DFT results

## Sc3ZrCu2 [P4mm]
r2SCAN results
Zr local moment: 0.07 μ_B